Simulation summary

Task: estimate the r2SCAN result for Na4CeTb3S8 [R-3m].
Answer: Ce local moment (Tb 4f moments not included) 0.99 μ_B

Task: estimate the r²SCAN+rVV10 result for K3CeTb2S6 [C2/m].
Answer: Ce local moment (Tb 4f moments not included) 0.99 μ_B